Calculated properties

crystal & symmetry & measured & theory & result \\
\hline
KBO$_2$ & Fd-3m & KBO2 (R-3c): density 2.3 g/cm³ (298 K) & r2SCAN meta-GGA & density 3.36 g/cm³ \\
TiNbSe$_3$S$_3$ & Pm & - & optB88-vdW & density 4.90 g/cm³; states at Fermi level 0.20 per eV per atom \\